Simulation summary

| crystal | space group | case | method | remark | electron affinity [eV] |
|---|---|---|---|---|---|
| BiNiTeO6 | P-31c | (0001) surface, terminated by a half layer of Bi, with 3 O beneath, from the bulk band edges | HSE06 | - | 3.87 |
| AsSe2 | C2/m | (310) surface, Se-terminated, with Se and As beneath, from the bulk band edges | HSE06 | - | 4.33 |
| Ag2AlBS4 | I-4 | (110) surface, S-terminated, with AgAl beneath, from the bulk band edges | r2SCAN | - | 3.48 |
| barium palladium telluride BaPdTe | P63/mmc | (0001) surface, terminated by a half layer of Ba, with PdTe beneath, from the bulk band edges | r²SCAN+rVV10 | The ionisation energy lies outside the usual range, so it may be wrong | 1.28 |